At the harmonic transition-state theory on RPBE//rev-vdW-DF2 level, the reaction Zr(CH3O)(MeCp)2(CH3)* → Zr(CH3O)(MeCp)2* + CH3* on Al-terminated D023-ZrAl3(110) shows a log10 of the backward rate constant in s⁻¹ (300 °C, per site at unit coverages) of 0.2 and a log10 of the reaction probability per collision from the gas (300 °C) of -14.4.
According to ωB97M-V//ωB97X-D3(BJ), the gas-phase protolysis Pt(CH3)2(NH2)Cp + NH3 → Pt(CH3)(NH2)2Cp + CH4 (remark: this method missed its lab check on transition metals' reaction enthalpies) has a reaction enthalpy at 298 K of 31.5 kJ/mol, a Gibbs energy of reaction at 100 °C and 1 bar of 37.6 kJ/mol, a Gibbs energy of reaction at 200 °C and 1 bar of 38.9 kJ/mol, a Gibbs energy of reaction at 300 °C and 1 bar of 40.3 kJ/mol and a Gibbs energy of reaction at 400 °C and 1 bar of 41.6 kJ/mol.